First-principles data

formula  system  theory  remark  intrinsic Ec from the steepest slope of the path (forward) [MV/cm]  backward intrinsic coercive field (maximum-slope estimate from the switching path) [MV/cm]
polar orthorhombic (Pca21) HfO2 with La on 3.12% of the cation sites and Nb on 3.12% of the cation sites  zero stress, one Hf30LaNbO64 SQS supercell, coherent switching path through the t-phase  r2SCAN+rVV10  this method missed its lab check; real films switch at far lower fields  17.1  16.4
polar orthorhombic Hf0.5Zr0.5O2 (space group 29) with cation-site Y at 6.25% and compensating O vacancies on 1.56% of the O sublattice  biaxially strained (-3%) (111) film, single Hf15Zr15Y2O63 SQS, coherent polarization reversal, O-crossing path through Pbcm (cation planes traversed)  LDA  the same calculation in r2SCAN+rVV10 missed its lab check; real films switch at far lower fields  14.5  13.8
orthorhombic Pca2₁ HfO2  (111) film, -1% biaxial strain, homogeneous switching with exchange of the polar and spacer layers  r2SCAN+rVV10  this method missed its lab check; another path to the same state is lower; real films switch at far lower fields  16.5  16.5
wurtzite GaN with Dy on 16.7% of the cation sites  stress-free, one quasi-random Ga40Dy8N48 cell, uniform polarization reversal through the layered hexagonal structure  PBEsol  the same calculation in r2SCAN+rVV10 missed its lab check; real films switch at far lower fields  29.3  29.1
B-doped wurtzite AlN with B on 4.17% of cation sites  biaxially strained (-1%) (0001) film, single Al46B2N48 SQS, coherent polarization reversal through the layered hexagonal phase  LDA  the same calculation in r2SCAN+rVV10 missed its lab check; real films switch at far lower fields  40.9  41.0
polar orthorhombic (Pca21) Hf0.5Zr0.5O2 with Ge on 6.25% of the cation sites  film orientation (001), biaxial strain -1%, one Hf15Zr15Ge2O64 SQS, switching path: uniform, via tetragonal  r²SCAN  the same calculation in r2SCAN+rVV10 missed its lab check; real films switch at far lower fields  8.3  10.3
polar orthorhombic (Pca21) ZrO2 with Y on 6.25% of the cation sites and compensating vacancies on 1.56% of the O sites  (111) film at -2% biaxial strain, one quasi-random Zr30Y2O63 cell, uniform polarization reversal with the polar and spacer layers swapping roles  PBEsol  the same calculation in r2SCAN+rVV10 missed its lab check; real films switch at far lower fields  7.8  5.2
Hf0.5Zr0.5O2 (polar orthorhombic, Pca2_1) co-doped with Al on 3.12% and Y on 3.12% of cation sites, with charge-compensating vacancies on 1.56% of the O sublattice  zero stress, one Hf15Zr15AlYO63 SQS supercell, coherent switching path through the t-phase  PBEsol  the same calculation in r2SCAN+rVV10 missed its lab check; real films switch at far lower fields  9.8  8.8
wurtzite AlN with Mg on 16.7% of the cation sites and Ta on 8.33% of the cation sites  stress-free, one quasi-random Al36Mg8Ta4N48 cell, uniform polarization reversal through the layered hexagonal structure  r2SCAN+rVV10  this method missed its lab check; real films switch at far lower fields  20.5  19.2
polar orthorhombic ZrO2 (space group 29) with cation-site Gd at 6.25% and compensating O vacancies on 1.56% of the O sublattice  zero stress, one Zr30Gd2O63 SQS supercell, coherent switching path through the t-phase  PBEsol  the same calculation in r2SCAN+rVV10 missed its lab check; real films switch at far lower fields  6.8  5.3
polar orthorhombic ZrO2 (space group 29) with cation-site Ca at 3.12% and compensating O vacancies on 1.56% of the O sublattice  biaxially strained (-1%) (111) film, single Zr31CaO63 SQS, coherent polarization reversal, O-crossing path through Pbcm (cation planes traversed)  r2SCAN+rVV10  this method missed its lab check; real films switch at far lower fields  14.3  14.5
polar orthorhombic (space group No. 29) Hf0.5Zr0.5O2 with Si on 3.12% of cation sites and uncompensated V_O on 1.56% of the O sublattice  zero stress, one Zr16Hf15SiO63 SQS supercell, coherent switching path through the t-phase  LDA  the same calculation in r2SCAN+rVV10 missed its lab check; real films switch at far lower fields  11.4  7.5
polar o-HfO2 co-doped with cation-site Y (12.5%) and anion-site F (6.25%)  zero stress, one Hf28Y4O60F4 SQS supercell, coherent switching, oxygen moving across the cation planes, Pbcm pathway  r2SCAN+rVV10  this method missed its lab check; real films switch at far lower fields  18.1  17.0
Hf0.5Zr0.5O2 in the polar orthorhombic (Pca2₁) phase with anion-site N (3.12%) and compensating vacancies on 1.56% of the O sites  zero stress, one Hf16Zr16O61N2 SQS supercell, coherent switching path through the t-phase  r2SCAN+rVV10  this method missed its lab check; real films switch at far lower fields  12.9  9.8
Dy-doped wurtzite AlN with Dy on 8.33% of cation sites  zero stress, single Al44Dy4N48 SQS, homogeneous polarization switching via the nonpolar h-BN-like phase  r2SCAN+rVV10  this method missed its lab check; real films switch at far lower fields  29.2  29.1
Hf0.5Zr0.5O2 (polar orthorhombic, Pca2_1) co-doped with Gd on 6.25% and Ge on 3.12% of cation sites, with charge-compensating vacancies on 1.56% of the O sublattice  fully relaxed at zero stress, one Zr15Hf14Gd2GeO63 special quasirandom structure, uniform switching path that exchanges the polar and spacer layers  LDA  the same calculation in r2SCAN+rVV10 missed its lab check; real films switch at far lower fields  9.3  7.8